First-principles data

Task: estimate the DFT-r2SCAN result for glassy Ni0.44Pt0.31B0.18P0.07 (remark: a learned potential made the glass; this method failed its lab check).
Answer: total thermal conductivity λ at T = 600 K 12.6 W/m·K

Q: What does DFT-r2SCAN give for glassy Ni0.36Ir0.28Al0.2P0.16 (remark: a learned potential made the glass; this method failed its lab check)?
A: The total thermal conductivity λ at T = 600 K is 8.48 W/m·K.

Q: What does DFT-r2SCAN give for glassy W0.76P0.24 (remark: a learned potential made the glass; this method failed its lab check)?
A: The total thermal conductivity λ at T = 600 K is 9.21 W/m·K.

Q: What does DFT-r2SCAN give for glassy Ti0.39Al0.3W0.25Ta0.06 (remark: a learned potential made the glass; some cells are partly ordered; this method failed its lab check)?
A: The total thermal conductivity λ at T = 100 K is 1.65 W/m·K, the total thermal conductivity λ at T = 150 K is 2.37 W/m·K, the total thermal conductivity λ at T = 200 K is 3.06 W/m·K, the total thermal conductivity λ at T = 250 K is 3.73 W/m·K, the total thermal conductivity λ at T = 400 K is 5.74 W/m·K and the total thermal conductivity λ at T = 500 K is 7.07 W/m·K.

Task: estimate the DFT-r2SCAN result for glassy Zr0.69Ca0.19B0.07P0.05 (remark: a learned potential made the glass; the alloy has partly unmixed; this method failed its lab check).
Answer: total thermal conductivity λ at T = 100 K 1.56 W/m·K, total thermal conductivity λ at T = 150 K 2.18 W/m·K, total thermal conductivity λ at T = 200 K 2.78 W/m·K, total thermal conductivity λ at T = 250 K 3.37 W/m·K, total thermal conductivity λ at T = 400 K 5.18 W/m·K and total thermal conductivity λ at T = 500 K 6.41 W/m·K

Task: estimate the DFT-r2SCAN result for amorphous W63Ti19Al18 (remark: a learned potential made the glass; some cells are partly ordered; this method failed its lab check).
Answer: total thermal conductivity λ at T = 600 K 9.51 W/m·K

Task: estimate the DFT-r2SCAN result for glassy W0.68Si0.32 (remark: a learned potential made the glass; this method failed its lab check).
Answer: total thermal conductivity λ at T = 600 K 9.07 W/m·K